DFT results

formula, symmetry, functional, remark, hole mass (harmonic mean over directions) [m_e]
CsLi2Cl3, "P-4m2, #115", AM05, doubtful, 2.250